Calculated properties

HfMoN2 in P-6m2 was studied in DFT-PBEsol, where its electronic density of states near the Fermi level (within about 0.2 eV) equals 0.285 states/eV per atom and its average band velocity magnitude at EF equals 2.370 10⁵ m/s.
Within DFT-PBE, CoNiSi2 in Pmm2 (+3% shear strain between [001] and [010]) is found to have an electronic density of states near the Fermi level (within about 0.2 eV) of 0.373 states/eV per atom, an average band velocity magnitude at EF of 3.907 10⁵ m/s, a spin polarization near the Fermi level of -30.31 %, a largest on-site spin moment of 0.350 μ_B, a total energy per atom referenced to zero strain of 4.378 meV per atom and a shear stress of 4.046 GPa.
Hf3NbN4 in R-3m (-3% biaxial strain in the (0001) plane) was studied in rSCAN (remark: doubtful), where its electronic density of states near the Fermi level (within about 0.2 eV) equals 0.344 states/eV per atom.
beta-tin silicon was studied in DFT (r2SCAN), where its electronic density of states near the Fermi level (within about 0.2 eV) equals 0.328 states/eV per atom and its average band velocity magnitude at EF equals 13.43 10⁵ m/s.
Within DFT-PBE, TaMnB2 in Amm2 is found to have an electronic density of states near the Fermi level (within about 0.2 eV) of 0.456 states/eV per atom, an average band velocity magnitude at EF of 3.166 10⁵ m/s, a spin polarization near the Fermi level of 32.83 % and a largest on-site spin moment of 2.068 μ_B.
ordered NiSe0.5S0.5 in P-6m2 was studied in DFT-PBE (remark: doubtful: the average over energy may be far from the value at the Fermi level itself, and can even change the other way), where its electronic density of states near the Fermi level (within about 0.2 eV) equals 0.667 states/eV per atom.
Within DFT-PBE, K2RuCl3Br3 in R3m is found to have an electronic density of states near the Fermi level (within about 0.2 eV) of 0.647 states/eV per atom, a spin polarization near the Fermi level of -99.99 % and a largest on-site spin moment of 1.423 μ_B.
Within DFT (LDA), a 2D sheet of nickel oxide (NiO) (+1.5% in-plane biaxial strain) is found to have an electronic density of states near the Fermi level (within about 0.2 eV) of 0.869 states/eV per atom, a spin polarization near the Fermi level of -37.26 %, a largest on-site spin moment of 0.759 μ_B, a total energy per atom referenced to zero strain of 6.559 meV per atom and a mean in-plane stress (σxx + σyy)/2 (negative in compression) of 2.308 N/m.
Within DFT-PBE, MnZnOTe in P3m1 (+1% biaxial strain in the (0001) plane) is found to have an electronic density of states near the Fermi level (within about 0.2 eV) of 0.058 states/eV per atom, a spin polarization near the Fermi level of 65.45 %, a largest on-site spin moment of 4.438 μ_B, a total energy per atom referenced to zero strain of 1.005 meV per atom and an avg. in-plane stress (+ = tension) of 0.932 GPa.
LiAg3 in I4/mmm was studied in DFT-PBEsol, where its electronic density of states near the Fermi level (within about 0.2 eV) equals 0.289 states/eV per atom and its average band velocity magnitude at EF equals 10.80 10⁵ m/s.
MoP in P-6m2 was studied in revPBE+SOC, where its electronic density of states near the Fermi level (within about 0.2 eV) equals 0.402 states/eV per atom and its average band velocity magnitude at EF equals 6.012 10⁵ m/s.
Within r²SCAN+rVV10, VRuSi in P-62m is found to have an electronic density of states near the Fermi level (within about 0.2 eV) of 0.807 states/eV per atom, a spin polarization near the Fermi level of 34.79 % and a largest on-site spin moment of 1.095 μ_B.
Within PBE+U, FeNi2O3 in P-3m1 (remark: not the ground state) is found to have an electronic density of states near the Fermi level (within about 0.2 eV) of 0.196 states/eV per atom, a spin polarization near the Fermi level of -99.23 % and a largest on-site spin moment of 3.669 μ_B.
Within rSCAN, PbGe3 in P3m1 is found to have an electronic density of states near the Fermi level (within about 0.2 eV) of 0.145 states/eV per atom.
molybdenum iron boride (Mo2FeB2) in P4/mbm was studied in SCAN, where its electronic density of states near the Fermi level (within about 0.2 eV) equals 0.462 states/eV per atom, its spin polarization near the Fermi level equals 1.80 % and its largest on-site spin moment equals 2.051 μ_B.
Ru3Pt in Pmm2 (-0.8% strain applied along the [010] axis) was studied in DFT-PBEsol, where its electronic density of states near the Fermi level (within about 0.2 eV) equals 1.062 states/eV per atom, its average band velocity magnitude at EF equals 3.855 10⁵ m/s, its total energy per atom referenced to zero strain equals 1.434 meV per atom and its σ (uniaxial, tension positive) equals -4.081 GPa.